Calculated properties

[r²SCAN ΔSCF on r²SCAN+rVV10 geometries] GaN(10-10), with one F on each top Ga and one H on each top N (remark: its lab check passed, but had no case like this; its calibration, in a metal, may not carry over): Ga 2p3/2 binding energy (interior line, about 6 Å deep, referenced to the vacuum level, calibrated to one measured line) = 1123.67 eV
[HSE06 ΔSCF on r²SCAN+rVV10 geometries] clean GaAs(110) surface, surface Ga atom (bonded to 3 As, and to Br of the adsorbate; 0.2 Å below the adsorbate-free surface's top heavy atom) beside reacted HBr (split into Br (on Ga) and H (on As)), coverage 0.74 per nm² (remark: its lab check passed, but had no case like this; its calibration, in a metal, may not carry over; other products may be lower): Ga 2p3/2 XPS peak position on a binding-energy scale zeroed at the adsorbate-free surface's vacuum level and calibrated with one measured line = 1121.59 eV